DFT results

* Nb_Ge-doped rutile-type GeO$_{2}$ (P42/mnm) at 6.25% Ge-site occupancy (2.2×10^21 cm^-3), neutral dopants on a regular lattice, r2SCAN cell of the dopant-free crystal, SOC off: r²SCAN (remark: not checked against measurements) share of the conduction band edge on Nb 0.7 %, spin splitting of the conduction band edge (minority minus majority) 0.012 eV
* α-Ga2O3 (R-3c) with Nb on 6.25% of the Ga sites (2.6×10²¹ cm⁻³), periodic array of neutral dopants, at the undoped r2SCAN lattice, no spin-orbit coupling: LAK on r²SCAN geometries (remark: not checked against measurements) share of the conduction band edge on Nb 0.8 %, spin splitting of the conduction band edge (minority minus majority) 0.043 eV